{"formula": "NH2/NH-terminated amorphous Si3N4 (4.3 NH2/nm², 4.3 NH/nm²)", "case": "reaction [C4H7O2]* + Ru(tmm)(CO)3 → [C4H7O2]Ru(tmm)(CO)2* + CO (Ru(tmm)(CO)3 = tricarbonyl(trimethylenemethane)ruthenium) at a full inhibitor layer of butanoic acid (bound by nPrCOOH + NH2* → C4H7O2* + NH3; 4.3 per nm²), 1.16 nm² cell", "xc": "ωB97M-V//r2SCAN+rVV10", "remark": "not checked against measurements; its edge-sharing tetrahedra may be unusually reactive; one patch of a glass that a learned potential made; the slab has a lower form", "transition-state energy relative to the separated reactants [eV]": 1.44, "surface reaction barrier starting from the adsorbed state [eV]": 2.05, "final-state energy with products adsorbed, relative to reactants at infinite separation [eV]": 1.31, "energy of the separated products relative to the separated reactants [eV]": 1.15}
{"formula": "TiN (100), bare", "case": "reaction [C2H3O2]* + Ru(EtCp)2 → EtCp* + [C2H3O2]Ru(EtCp)* (Ru(EtCp)2 = bis(ethylcyclopentadienyl)ruthenium) at a full inhibitor layer of acetic acid (bound by AcOH → C2H3O2* + ½ H2; 5.6 per nm²), 1.78 nm² cell", "xc": "optB88-vdW//r2SCAN+rVV10", "remark": "not checked against measurements; from a constrained structure, not a true saddle", "transition-state energy relative to the separated reactants [eV]": 4.29, "surface reaction barrier starting from the adsorbed state [eV]": 5.05}
{"formula": "amorphous HfO2 with 6.7 OH per nm²", "case": "reaction O-[C3H9Si]* + Hf(NMe2)4 → O-Hf(NMe2)3* + [C3H9Si]NMe2 (Hf(NMe2)4 = tetrakis(dimethylamido)hafnium) at a full inhibitor layer of (diethylamino)trimethylsilane (bound by SiMe3(NEt2) + H* → SiC3H9* + C4H11N; 2.5 per nm²), less one molecule per cell,, 1.19 nm² cell", "xc": "rev-vdW-DF2//r2SCAN+rVV10", "remark": "not checked against measurements; an unconfirmed saddle; one patch of a glass that a learned potential made; other bonds change too", "transition-state energy relative to the separated reactants [eV]": 0.47, "surface reaction barrier starting from the adsorbed state [eV]": 1.38}
{"formula": "amorphous SiO2", "case": "reaction Si-O + CH3OH → Si-OCH3 + H-O of one molecule with one Si-O bond, lowest found in a search over such bonds", "xc": "rev-vdW-DF2 on r2SCAN+rVV10 geometries", "remark": "barely checked against measurements; a learned potential made the glass; probably about 0.2 eV too low, to judge by coupled cluster on molecules", "E_TS (vs. free gas + empty glass) [eV]": 0.26}
{"formula": "bare molybdenum(110)", "case": "reaction MoO2(acac)2 → C10H13MoO6* + H* (by C-H scission; MoO2(acac)2 = bis(acetylacetonato)dioxomolybdenum) at a full inhibitor layer of aniline (bound by aniline → C6H6N* + ½ H2; 2.6 per nm²), 1.54 nm² cell", "xc": "optB88-vdW//r2SCAN+rVV10", "remark": "not checked against measurements", "transition-state energy relative to the separated reactants [eV]": 0.27, "surface reaction barrier starting from the adsorbed state [eV]": 1.61, "TS energy on the inhibited surface relative to that on the uninhibited surface, each at its best site [eV]": 6.00}
{"formula": "amorphous phase of Al2SiO5", "case": "reaction Si-O + NH3 → Si-NH2 + H-O of one molecule with one Si-O bond, lowest found in a search over such bonds", "xc": "rev-vdW-DF2 on r2SCAN+rVV10 geometries", "remark": "barely checked against measurements; a learned potential made the glass; probably about 0.2 eV too low, to judge by coupled cluster on molecules; the search is unsure in glasses with a metal; the attacked bond doesn't fully break", "E_TS (vs. free gas + empty glass) [eV]": 0.79}
{"formula": "bare ruthenium(0001)", "case": "reaction Ru(tmm)(CO)3 → C7H5O3Ru* + H* (by C-H scission; Ru(tmm)(CO)3 = tricarbonyl(trimethylenemethane)ruthenium) at a full inhibitor layer of butanal (bound by butanal → C4H7O* + ½ H2; 3.8 per nm²), 1.57 nm² cell", "xc": "r2SCAN+rVV10", "remark": "not checked against measurements; the inhibitors move aside, over an unknown barrier", "transition-state energy relative to the separated reactants [eV]": 0.52, "surface reaction barrier starting from the adsorbed state [eV]": 1.13, "TS energy on the inhibited surface relative to that on the uninhibited surface, each at its best site [eV]": 4.15, "final-state energy with products adsorbed, relative to reactants at infinite separation [eV]": -0.15}
{"formula": "clean C54-TiSi2(001) surface", "case": "reaction MoO2Br2 → MoO2* + Br* + Br* (in which further bonds part too), 1.57 nm² cell", "xc": "rev-vdW-DF2//r2SCAN+rVV10", "remark": "r2SCAN+rVV10 missed its lab check on barriers; a lower path may exist; its electronic state is in doubt; other bonds change too; the slab has a lower form", "transition-state energy relative to the separated reactants [eV]": -5.32}
{"formula": "amorphous SiBCN with 8% H (modelled as Si28B24N54C8H10)", "case": "reaction Si-N + HF → Si-F + H-N of one molecule with one Si-N bond, at one 1.83 Å bond picked for a low product, with the attacked Si bonded to 3 N and 1 C, and the leaving N to 1 B and 2 Si at angles of 97° and 127° to the bond", "xc": "PBE0-D3(BJ) on r2SCAN+rVV10 geometries", "remark": "barely checked against measurements; the glass is a bond-switching model; this glass's gap and easiest reactions may be those of defects; probably about 0.2 eV too low, to judge by coupled cluster on molecules", "E_TS (vs. free gas + empty glass) [eV]": 0.20, "barrier to reaction from the molecule's energetically most favourable state beside the bond [eV]": 0.45}
{"formula": "bare Co(0001)", "case": "reaction [C2H3O2]* + Hf(NMe2)4 → NMe2* + [C2H3O2]Hf(NMe2)3* (Hf(NMe2)4 = tetrakis(dimethylamido)hafnium) at a full inhibitor layer of acetic acid (bound by AcOH → C2H3O2* + ½ H2; 6.8 per nm²), 1.47 nm² cell", "xc": "optB88-vdW//r2SCAN+rVV10", "remark": "not checked against measurements; from a constrained structure, not a true saddle", "transition-state energy relative to the separated reactants [eV]": 2.23, "surface reaction barrier starting from the adsorbed state [eV]": 3.04}
{"formula": "a-Al2O3 with a surface OH coverage of 7.2 per nm²", "case": "reaction O-H* + MoCl5 → O-MoCl4* + HCl at a full inhibitor layer of trichloro(propyl)silane (bound by Si(nPr)Cl3 + H* → SiC3H7Cl2* + HCl; 2.7 per nm²), 1.11 nm² cell", "xc": "r2SCAN+rVV10", "remark": "not checked against measurements; one patch of a glass that a learned potential made; the slab has a lower form", "transition-state energy relative to the separated reactants [eV]": 0.57, "surface reaction barrier starting from the adsorbed state [eV]": 1.40, "TS energy on the inhibited surface relative to that on the uninhibited surface, each at its best site [eV]": 1.88, "final-state energy with products adsorbed, relative to reactants at infinite separation [eV]": 0.00, "energy of the separated products relative to the separated reactants [eV]": -0.26}
{"formula": "bare tungsten(110)", "case": "reaction MoOF4 → MoF4* + O* at a full inhibitor layer of (dimethylamino)trimethylsilane (bound by SiMe3(NMe2) → SiC5H14N* + ½ H2; 2.0 per nm²), less one molecule per cell,, 1.48 nm² cell", "xc": "optB88-vdW//r2SCAN+rVV10", "remark": "not checked against measurements; from a constrained structure, not a true saddle; its electronic state is in doubt", "transition-state energy relative to the separated reactants [eV]": -4.28, "TS energy on the inhibited surface relative to that on the uninhibited surface, each at its best site [eV]": -0.64}
{"formula": "Ge(100)-(2×1):Cl with one Cl on each dimer atom", "case": "etch step (*Ge)GeCl3 + Cl(g) → *Ge• + GeCl4(g) (Cl• breaking the last Ge-Ge back bond; once the site has reacted with 2 Cl2), 1.28 nm² cell", "xc": "RPBE//r2SCAN+rVV10", "remark": "r2SCAN+rVV10 missed its lab check on barriers; includes the strain of a crowded layer; semilocal DFT tends to lower or remove radicals' barriers; without the halogen atom's spin-orbit coupling", "transition-state energy relative to the separated reactants [eV]": 0.28}
{"formula": "Si(100)-(2×1), with one H on each dimer atom", "case": "reaction Si-H* + MoOCl4 → Si-Cl* + MoHOCl3, 1.18 nm² cell", "xc": "optB88-vdW//r2SCAN+rVV10", "remark": "r2SCAN+rVV10 missed its lab check on barriers", "transition-state energy relative to the separated reactants [eV]": -0.04}
{"formula": "Si27C18O45H54 model of porous organosilicate glass (SiCOH) with two methyls for every three silicon atoms", "case": "reaction Si-CH3 + H2 → Si-H + CH4 of one molecule with one Si-CH3 bond, at one 1.83 Å bond picked as typical, with the attacked Si bonded to 3 O and 1 C, and the leaving C to 3 H and 1 Si at angles of 110°, 110° and 112° to the bond", "xc": "PBE0-D3(BJ) on r2SCAN+rVV10 geometries", "remark": "barely checked against measurements; the glass is a bond-switching model; other bonds change too; probably about 0.2 eV too low, to judge by coupled cluster on molecules", "E_TS (vs. free gas + empty glass) [eV]": 2.98, "barrier to reaction from the molecule's energetically most favourable state beside the bond [eV]": 3.09}
{"formula": "BPSG with an atomic ratio B:P:Si = 3:2:14 (modeled as Si28B6P4O75)", "case": "reaction P=O + HF → P(F)-OH of one molecule with one P=O bond, lowest found in a search over such bonds", "xc": "PBE0-D3(BJ) on r2SCAN+rVV10 geometries", "remark": "barely checked against measurements; the glass is a bond-switching model; probably about 0.2 eV too low, to judge by coupled cluster on molecules", "E_TS (vs. free gas + empty glass) [eV]": 0.19}